DD-PBE0 on HSE06 geometries run on c-In₂O₃, In vacancy defect, charge 0, spin 1/2, on the In site with 6 O at a mean 2.19 Å, about C2 symmetry, nucleus: In with 6 O at 2.13 to 2.47 Å, 2.47 Å from the atom with the most spin, mean of 2 alike (remark: the isotropic part lacks core polarization) finished: isotropic ¹¹⁵In hyperfine coupling a = -30.9 MHz, axial ¹¹⁵In hyperfine coupling b (A∥ = a + 2b) = 0.63 MHz
HSE run on InGaZnO₄ [P2/m, No. 10], Mn at the Ga position, Ga and Zn ordered in rows, charge +1, spin 3/2, about Cs symmetry, nucleus: In with 6 O at 2.13 to 2.26 Å, 3.62 Å from the atom with the most spin, mean of 2 alike (remark: the isotropic part lacks core polarization) finished: isotropic ¹¹⁵In hyperfine coupling a = 9.18 MHz, axial ¹¹⁵In hyperfine coupling b (A∥ = a + 2b) = 0.92 MHz